When a Cl interstitial in baddeleyite (zirconium oxide) (with the pure elements as reservoirs) is calculated with HSE06 (remark: a lower state may be missing; not checked against measurements), the defect formation energy E^f for a mid-gap Fermi level is 3.83 eV, the ground-state defect charge for EF − EV = Eg/2 is -1 e, the formation energy (charge +3, Fermi level at VBM) is -0.16 eV, the formation energy (charge +1, Fermi level at VBM) is 2.55 eV and the formation energy (charge -1, Fermi level at VBM) is 6.46 eV.
When the W(CO)₅···CH₃OH precursor complex on the gas-phase oxidative-addition pathway to WH(CH₃O)(CO)₅ (singlet) is calculated with ωB97X-D3(BJ), the interatomic distance R(O-H) for the bond cleaved during the reaction is 0.96 Å, the Mayer bond order (MBO) of the O–H bond cleaved during the reaction is 0.95, the W–O separation for the bond created by the reaction is 2.33 Å, the bond order (Mayer) of the W–O bond formed on going from reactants to products is 0.25, the W–H separation for the bond created by the reaction is 2.82 Å and the bond order (Mayer) of the W–H bond formed on going from reactants to products is 0.00.
We ran PBEsol at r2SCAN's lattice on an O interstitial adjacent to a H interstitial in orthorhombic hafnium dioxide (space group Pca2₁, #29) (charge +1, at a 3-fold site of O, C1 symmetry, local vibrational mode: the highest of 4, mainly a stretch of O-H) (remark: the structure may be metastable in r2SCAN) and found that its harmonic vibrational wavenumber is 3423 cm^-1.
When a freestanding [100]-oriented nanowire, 1.84 nm in diameter, of cubic ruthenium aluminide (space group Pm3̄m, #221) (60 atoms per repeat, as Al30Ru30, 300 K, current along the wire) is calculated with r²SCAN (remark: not checked against measurements; magnetic here, unlike the bulk, perhaps spuriously; functionals differ widely on its moments; the k-mesh may miscount a channel), the ballistic conductance Gb is 32.8 G₀, the ballistic conductance normalised to cross-sectional area is 0.951 ×10¹⁵ S/m², the ratio of ballistic conductance per cross-sectional area to that of the bulk is 0.750, the conductivity relative to bulk at the same constant relaxation time is 0.566 and the max(Gup, G_down)/G_total in the ballistic limit is 50 %.
When the band of the antisymmetric Si-H stretch of SiH3 bonded to Si (one mode per cell) at the reacting site after the step Si2H6(g) → Si2H5* + H* (at the two atoms of one dimer (bare Si and bare Si)) on clean Si0.25Ge0.75(001)-2×1 (2.5 nm² cell) is calculated with r2SCAN+rVV10 (remark: not checked against measurements; this method's intensities are noisy on Si and Ge, and weak ones by twofold or more; the product may have lower forms), the IR intensity per cell with the field normal to the surface is 34 km/mol.
When the gas-phase dissociative ionization e⁻ + GaMe2(SiH3) → GaMe2 + SiH3⁺ + 2 e⁻ is calculated with PBE0-D3(BJ)//ωB97X-D3(BJ) (remark: not checked against measurements), the thermochemical threshold Eth(0 K) is 11.10 eV.
When (cyclopentadienyl)tris(dimethylamido)hafnium adsorbed on a full inhibitor layer of iodoethane (bound by EtI → C2H4* + I* + ½ H2; 2.5 per nm²), less one molecule per cell, on bare Ru(0001) slab (1.57 nm² cell) is calculated with rev-vdW-DF2//r2SCAN+rVV10 (remark: not checked against measurements), the non-dissociative adsorption energy (negative if bound) is -1.77 eV.
When B on Al's site in zinc-blende AlP (space group F-43m) (neutral) is calculated with HSE06, the B-P bond length (4 nearest P atoms) is 2.08 Å and the B–P bond-stretching stiffness for each of the 4 P atoms closest to B is 4.6 eV/Å².